DFT results

SevenNet-0 (machine-learned potential) predicts that orthorhombic PbWO₃ (Cmmm) has a θ_D from the mean sound velocity of 207.1 K.
DFT (r2SCAN) predicts that trigonal InSnO₃ (P3̄1m) has a θ_D from the mean sound velocity of 310.5 K.
DFT-PBEsol gives Ti2Au2AlGa (P-4m2) a θ_D from the mean sound velocity of 312.6 K.
PET-OMat-S (machine-learned potential) gives InAl7As7P (Cm) a θ_D from the mean sound velocity of 367.4 K.